Simulation summary

Within B2GP-PLYP-D3(BJ)//ωB97X-D3(BJ), gaseous ZrCl(OH)2⁻ (singlet, anion of: chlorodihydroxozirconium) is found to have an electronic energy of the triplet relative to the singlet of 0.61 eV. Within B2GP-PLYP-D3(BJ)//ωB97X-D3(BJ), gaseous IrCl(OH)⁺ (singlet, cation of: chloro(hydroxo)iridium) (remark: a ground state's spin is unsure) is found to have an electronic energy of the triplet relative to the singlet of 0.04 eV and an electronic energy of the quintet relative to the singlet of 0.05 eV. gaseous Rh(C5Me5)(CO) (name: carbonyl(pentamethylcyclopentadienyl)rhodium) was studied in r²SCAN-D4//ωB97X-D3(BJ) (remark: a ground state's spin is unsure), where its electronic energy of the triplet relative to the singlet equals -0.02 eV. Within PBE0-D3(BJ)//ωB97X-D3(BJ), gaseous IrOF3 (name: trifluorooxoiridium) is found to have an electronic energy of the triplet relative to the singlet of 0.16 eV.